the reaction Cu(P(CH3)3)(Cp)* → Cu(Cp)* + P(CH3)3* on Al-terminated θ-CuAl2(001) precovered with 21.9 Cu per nm² (in-plane cell area 1.83 nm²) was studied in rev-vdW-DF2 (remark: the layer has a lower arrangement that the search missed; the layer is metastable), where its breaking Cu-P bond distance at the TS equals 2.43 Å, its ν‡ (magnitude of the imaginary frequency, fixed slab) equals 26 cm^-1, its q_Bader(ads) at the TS equals -0.02 e and its zero-point energy contribution to the forward activation barrier equals -0.01 eV.